Computed values

- La2Mo2C3 (C2/m), +1.5% biaxial strain in the (100) plane: DFT-r2SCAN lattice constant a 12.35 Å, lattice constant b 3.534 Å, lattice constant c 6.096 Å, density 7.130 g/cm³, mean distance to the nearest neighbour 2.225 Å, shortest distance from La to its first shell of neighbours 2.598 Å